Relaxed structures from a DFT study of gaseous VCpF; name: (cyclopentadienyl)fluorovanadium

They can include metastable forms and fragments. An ion may have rearranged or come apart. Learned potentials proposed many of the starting structures.

The neutral form of VCpF (5 C, 1 F, 5 H and 1 V atoms, quartet), relaxed in ωB97X-D3(BJ):
12
pbc="F F F"
V 1.205 0.432 0.666
C 0.061 -1.251 -0.331
C 0.199 -0.195 -1.265
C -0.488 0.934 -0.754
C -1.05 0.576 0.496
C -0.711 -0.775 0.757
H 0.481 -2.242 -0.426
H 0.743 -0.239 -2.198
H -0.56 1.902 -1.229
H -1.627 1.222 1.142
H -0.983 -1.339 1.638
F 2.729 0.975 1.505

The cation of VCpF (5 C, 1 F, 5 H and 1 V atoms, charge +1, triplet), relaxed in ωB97X-D3(BJ):
12
pbc="F F F"
V 1.167 0.42 0.644
C 0.076 -1.249 -0.33
C 0.209 -0.187 -1.263
C -0.482 0.941 -0.747
C -1.042 0.576 0.506
C -0.698 -0.777 0.764
H 0.514 -2.234 -0.421
H 0.765 -0.222 -2.191
H -0.543 1.917 -1.211
H -1.606 1.225 1.164
H -0.954 -1.341 1.651
F 2.596 0.932 1.434

The anion of VCpF (5 C, 1 F, 5 H and 1 V atoms, charge -1, quintet), relaxed in ωB97X-D3(BJ):
12
pbc="F F F"
V 1.476 0.283 0.413
C -0.041 -1.286 -0.436
C 0.038 -0.221 -1.364
C -0.455 0.947 -0.729
C -0.86 0.599 0.583
C -0.592 -0.776 0.768
H 0.278 -2.304 -0.609
H 0.433 -0.28 -2.367
H -0.509 1.932 -1.17
H -1.249 1.277 1.33
H -0.758 -1.339 1.677
F 2.239 1.169 1.905
